Computed values

Formula; Functional; Result
Si(111) deposited on Mg2Si(111); r2SCAN+rVV10; shortest interatomic distance across the interface 2.52 Å
TiN(100) deposited on Rb2Te(111); r2SCAN+rVV10; "shortest interatomic distance across the interface 3.04 Å; interface dipole 1.52 eV"
Tc(0001) deposited on ZnF2(101); r2SCAN+rVV10; "shortest interatomic distance across the interface 2.19 Å; interface dipole -0.756 eV"
Nb3Pt(110) deposited on MgSiN2(010), coincidence cell 2; r2SCAN+rVV10; "shortest interatomic distance across the interface 2.01 Å; interface dipole 0.660 eV"